reaction Ru(dmbd)(CO)3* → Ru(CH3C(CH)C(CH2)CH3)(CO)3* + H* on Ru(0001) precovered with 0.6 dmbd per nm², 1.59 nm² cell, dmbd: 2,3-dimethylbutadiene by RPBE//rev-vdW-DF2 (remark: DFT didn't follow the whole path) → energy of the transition state relative to the gas-phase reactant -0.36 eV, energy of the transition state less that on the clean surface, both relative to the gas -0.01 eV
the reaction AlHF2* → AlHF* + F* on Mo(110) by RPBE//rev-vdW-DF2 → energy of the transition state relative to the gas-phase reactant -1.22 eV